Calculated properties

At the HSE06 + spin-orbit coupling level, hole carriers in Bi<sub>4</sub>GeTe<sub>6</sub>S (P-3m1) shows a Seebeck coefficient at 300 K (doping 1e+21 per cm³) of 6 μV/K.
According to HSE06 + spin-orbit coupling, conduction-band electrons in Pd<sub>2</sub>As (Cmc2<sub>1</sub>) has a Seebeck coefficient at 300 K (doping 1e+18 per cm³) of -5 μV/K and a Seebeck coefficient at 300 K (doping 1e+19 per cm³) of -5 μV/K.
According to HSE06 + spin-orbit coupling, hole carriers in Zn<sub>3</sub>Mg<sub>2</sub>SeS<sub>4</sub> (I-4m2) has a Seebeck coefficient at 300 K (doping 1e+18 per cm³) of 660 μV/K, a Seebeck coefficient at 300 K (doping 1e+19 per cm³) of 463 μV/K, a Seebeck coefficient at 300 K (doping 1e+20 per cm³) of 277 μV/K and a Seebeck coefficient at 300 K (doping 1e+21 per cm³) of 107 μV/K.
According to HSE06 + spin-orbit coupling, conduction-band electrons in VAgK<sub>2</sub>S<sub>4</sub> (Fddd) has a Seebeck coefficient at 300 K (doping 1e+18 per cm³) of -732 μV/K, a Seebeck coefficient at 300 K (doping 1e+19 per cm³) of -533 μV/K, a Seebeck coefficient at 300 K (doping 1e+20 per cm³) of -334 μV/K and a Seebeck coefficient at 300 K (doping 1e+21 per cm³) of -134 μV/K.
At the r2SCAN + spin-orbit coupling level, electrons in ZrSiTe (P4/nmm) (remark: The undoped crystal's own electrons and holes change the coefficient by 10 μV/K or more up to 10²¹ per cm³ at 300 K, up to 10²¹ at 600 K and up to 10²¹ at 900 K, and the second set's often at heavier doping and lower temperature too. Those values hang on the overlap, and on giving electrons and holes the same relaxation time. r2SCAN can close a real gap. HSE06 gives these bands no gap) shows a Seebeck coefficient at 300 K (doping 1e+18 per cm³) of -4 μV/K and a Seebeck coefficient at 300 K (doping 1e+19 per cm³) of -4 μV/K.
At the HSE06 + spin-orbit coupling level, conduction-band electrons in C<sub>4</sub>H<sub>10</sub>CaN<sub>2</sub>O<sub>10</sub> (C2/c) (remark: The electrons are so heavy that they may hop rather than move in bands, which the calculation assumes) shows a Seebeck coefficient at 300 K (doping 1e+21 per cm³) of -111 μV/K.
At the HSE06 + spin-orbit coupling level, hole carriers in CdO (R3m) shows a Seebeck coefficient at 300 K (doping 1e+18 per cm³) of 619 μV/K, a Seebeck coefficient at 300 K (doping 1e+19 per cm³) of 422 μV/K, a Seebeck coefficient at 300 K (doping 1e+20 per cm³) of 234 μV/K and a Seebeck coefficient at 300 K (doping 1e+21 per cm³) of 92 μV/K.
According to HSE06 + spin-orbit coupling, conduction-band electrons in Bi<sub>2</sub>CaO<sub>5</sub> (Cmcm) has a Seebeck coefficient at 300 K (doping 1e+18 per cm³) of -1 μV/K, a Seebeck coefficient at 300 K (doping 1e+19 per cm³) of -1 μV/K and a Seebeck coefficient at 300 K (doping 1e+20 per cm³) of -1 μV/K.
At the HSE06 + spin-orbit coupling level, hole carriers in Cu<sub>2</sub>CsCl<sub>3</sub> (Cmcm) (remark: The holes are so heavy that they may hop rather than move in bands, which the calculation assumes) shows a Seebeck coefficient at 300 K (doping 1e+18 per cm³) of 731 μV/K, a Seebeck coefficient at 300 K (doping 1e+19 per cm³) of 533 μV/K, a Seebeck coefficient at 300 K (doping 1e+20 per cm³) of 338 μV/K and a Seebeck coefficient at 300 K (doping 1e+21 per cm³) of 167 μV/K.
At the HSE06 + spin-orbit coupling level, holes in C4H10CuIN2 (C2/m) shows a Seebeck coefficient at 300 K (doping 1e+18 per cm³) of 666 μV/K, a Seebeck coefficient at 300 K (doping 1e+19 per cm³) of 467 μV/K, a Seebeck coefficient at 300 K (doping 1e+20 per cm³) of 270 μV/K and a Seebeck coefficient at 300 K (doping 1e+21 per cm³) of 80 μV/K.
At the r2SCAN + spin-orbit coupling level, conduction-band electrons in ZnLa<sub>2</sub>O<sub>4</sub> (Pnma) shows a Seebeck coefficient at 300 K (doping 1e+21 per cm³) of -16 μV/K.
According to HSE06 + spin-orbit coupling, hole carriers in La<sub>2</sub>O<sub>4</sub> (C2/m) has a Seebeck coefficient at 300 K (doping 1e+18 per cm³) of 743 μV/K, a Seebeck coefficient at 300 K (doping 1e+19 per cm³) of 545 μV/K, a Seebeck coefficient at 300 K (doping 1e+20 per cm³) of 349 μV/K and a Seebeck coefficient at 300 K (doping 1e+21 per cm³) of 170 μV/K.
According to r2SCAN + spin-orbit coupling, hole carriers in Ge<sub>3</sub>As<sub>2</sub>Te<sub>6</sub> (R-3m) (remark: The undoped crystal's own electrons and holes change the coefficient by 10 μV/K or more up to 10¹⁸ per cm³ at 300 K, up to 10¹⁹ at 600 K and up to 10²⁰ at 900 K, and the second set's often at heavier doping and lower temperature too. Those values hang on the gap, and on giving electrons and holes the same relaxation time. r2SCAN usually makes a gap too narrow) has a Seebeck coefficient at 300 K (doping 1e+18 per cm³) of 231 μV/K, a Seebeck coefficient at 300 K (doping 1e+19 per cm³) of 253 μV/K, a Seebeck coefficient at 300 K (doping 1e+20 per cm³) of 131 μV/K and a Seebeck coefficient at 300 K (doping 1e+21 per cm³) of 42 μV/K.
At the r2SCAN + spin-orbit coupling level, electrons in Ba2SiS4 (Pnma) shows a Seebeck coefficient at 300 K (doping 1e+21 per cm³) of -33 μV/K.
According to HSE06 + spin-orbit coupling, hole carriers in Bi<sub>2</sub>Ge<sub>2</sub>Te<sub>5</sub> (R3m) has a Seebeck coefficient at 300 K (doping 1e+21 per cm³) of 8 μV/K.
At the HSE06 + spin-orbit coupling level, electrons in ThB2O5 (C2/c) shows a Seebeck coefficient at 300 K (doping 1e+21 per cm³) of -19 μV/K.
At the r2SCAN + spin-orbit coupling level, conduction-band electrons in In<sub>2</sub>Te<sub>5</sub>(I) (Cc) (remark: The undoped crystal's own electrons and holes change the coefficient by 10 μV/K or more up to 10¹⁸ per cm³ at 900 K, and the second set's often at heavier doping and lower temperature too. Those values hang on the gap, and on giving electrons and holes the same relaxation time. r2SCAN usually makes a gap too narrow. HSE06 gives these bands a gap of 1.22 eV) shows a Seebeck coefficient at 300 K (doping 1e+21 per cm³) of -19 μV/K.
At the HSE06 level, conduction-band electrons in VTaO<sub>5</sub> (P2<sub>1</sub>/c) shows a Seebeck coefficient at 300 K (doping 1e+21 per cm³) of -18 μV/K.
At the HSE06 + spin-orbit coupling level, hole carriers in Zn<sub>5</sub>Se<sub>4</sub>S (P3m1) shows a Seebeck coefficient at 300 K (doping 1e+18 per cm³) of 380 μV/K, a Seebeck coefficient at 300 K (doping 1e+19 per cm³) of 191 μV/K, a Seebeck coefficient at 300 K (doping 1e+20 per cm³) of 97 μV/K and a Seebeck coefficient at 300 K (doping 1e+21 per cm³) of 38 μV/K.
At the HSE06 + spin-orbit coupling level, hole carriers in SnCd<sub>2</sub>SiAs<sub>4</sub> (I-42m) shows a Seebeck coefficient at 300 K (doping 1e+18 per cm³) of 235 μV/K, a Seebeck coefficient at 300 K (doping 1e+19 per cm³) of 205 μV/K, a Seebeck coefficient at 300 K (doping 1e+20 per cm³) of 120 μV/K and a Seebeck coefficient at 300 K (doping 1e+21 per cm³) of 52 μV/K.
At the r2SCAN + spin-orbit coupling level, electrons in Re2SbO6 (C2/c) (remark: The undoped crystal's own electrons and holes change the coefficient by 10 μV/K or more up to 10²¹ per cm³ at 300 K, up to 10²¹ at 600 K and up to 10²¹ at 900 K, and the second set's often at heavier doping and lower temperature too. Those values hang on the overlap, and on giving electrons and holes the same relaxation time. r2SCAN can close a real gap. HSE06 gives these bands no gap) shows a Seebeck coefficient at 300 K (doping 1e+20 per cm³) of -8 μV/K.
At the HSE06 + spin-orbit coupling level, electrons in BaS4O13 (C2/c) shows a Seebeck coefficient at 300 K (doping 1e+21 per cm³) of -18 μV/K.
According to HSE06 + spin-orbit coupling, holes in LaAgSnTe3 (P21/m) has a Seebeck coefficient at 300 K (doping 1e+21 per cm³) of 18 μV/K.
According to r2SCAN + spin-orbit coupling, conduction-band electrons in Ta<sub>3</sub>O<sub>6</sub>N (Cm) has a Seebeck coefficient at 300 K (doping 1e+21 per cm³) of -11 μV/K.